Simulation summary

We ran WC on the (11-20) face of MgHg$_{3}$SeTe$_{3}$ (R3m) (11.3 Å film) and found that its calculated bandgap energy is 0.9 eV.
When a (110)-oriented film of Mg$_{4}$Ag$_{5}$Zn (about 9 Å thick, with In for the outermost Mg) is calculated with MVS, the calculated bandgap energy is 0.0 eV.
We ran rVV10 on the (001) face of IrSbP (P2$_{1}$/c) (11.5 Å film) and found that its calculated bandgap energy is 0.0 eV.
We ran HSE06 hybrid DFT on the (001) face of Rh$_{2}$Ga$_{5}$ (C2/c) (7.1 Å film) and found that its calculated bandgap energy is 0.0 eV.
We ran HSE06 hybrid DFT on the (10-11) face of Ni$_{2}$Se$_{3}$ (R-3c) (5.0 Å film) and found that its calculated bandgap energy is 0.0 eV.
When Ti$_{4}$CO (I4$_{1}$md) is calculated with HSE06 hybrid DFT, the calculated bandgap energy is 0.0 eV.
We ran HSE06 hybrid DFT on the (110) surface of Ba2Ag (I4/mmm) (11.5 Å film) and found that its calculated bandgap energy is 0.0 eV.
When RaCa$_{2}$As$_{2}$ (P-3m1) is calculated with MVS, the calculated bandgap energy is 2.1 eV.
When the (10-10) face of Cd$_{2}$ZnS$_{3}$ (P6$_{3}$mc) (10.4 Å film) is calculated with HSE12, the calculated bandgap energy is 2.9 eV.
We ran HSE06 hybrid DFT on the (10-10) face of AsTe$_{2}$ (P-3m1) (14.3 Å film) and found that its calculated bandgap energy is 0.0 eV.
When TiP$_{4}$ (Cmmm) is calculated with HSE06 hybrid DFT, the calculated bandgap energy is 0.0 eV.
When the (10-10) face of BaIrO$_{3}$ (barium iridate) (P6$_{3}$mc) (14.8 Å film) is calculated with r2SCAN meta-GGA, the calculated bandgap energy is 0.0 eV. When bulk BaIrO3 (9R, C2/m) is measured, the optical gap is 0.15 eV (single crystal, approximate, gap opening below the 180 K magnetic transition).
When the (110) face of Au$_{3}$Ag$_{2}$Sn$_{2}$ (C2/m) (7.6 Å film) is calculated with HSE06 hybrid DFT, the calculated bandgap energy is 0.0 eV.
We ran HISS on the (010) face of Cs$_{2}$AgCl$_{7}$ (I4/mmm) (15.1 Å film) and found that its calculated bandgap energy is 2.2 eV.
We ran HSE06 hybrid DFT on LaAgZn$_{2}$ (Fm-3m) and found that its calculated bandgap energy is 0.0 eV.
We ran HSE12 on the (110) face of TiNi$_{2}$Cu (P4/mmm) (8.6 Å film) and found that its calculated bandgap energy is 0.0 eV.
We ran HLE17 on a (101)-oriented film of CdO (cadmium oxide) (about 10 Å thick, with Hg for the outermost Cd) and found that its calculated bandgap energy is 1.9 eV.
We ran DFT (PBEsol) on the (110) face of V$_{3}$Al (P4/mmm) (8.6 Å film) and found that its calculated bandgap energy is 0.0 eV. Experiment gives bulk V3Al (phase not stated) a band gap of 0 eV (a metal, no gap).
We ran HSE06 hybrid DFT on the (110) face of Ag$_{2}$O$_{3}$ (silver(III) oxide) (Fdd2) (12.1 Å film) and found that its calculated bandgap energy is 0.9 eV.
We ran HSE06 hybrid DFT on the (11-20) face of TiPt$_{2}$Al$_{4}$ (R-3m) (10.7 Å film) and found that its calculated bandgap energy is 0.0 eV.
We ran optPBE-vdW on rock-salt titanium nitride (Fm-3m) and found that its calculated bandgap energy is 0.0 eV. When it is measured, the band gap is 0 eV (rock-salt (B1), a metal, no gap).
When the (100) face of CaTi$_{2}$Ga$_{4}$ (I4/mmm) (6.8 Å film) is calculated with r2SCAN meta-GGA, the calculated bandgap energy is 0.0 eV.
We ran SCAN+rVV10 on a (010)-oriented film of CaPb$_{2}$Te$_{3}$ (about 10 Å thick, with Ba for the outermost Ca) and found that its calculated bandgap energy is 1.1 eV.
We ran HSE03 on the (001) face of NiCuTe (P4/nmm) (11.5 Å film) and found that its calculated bandgap energy is 0.0 eV.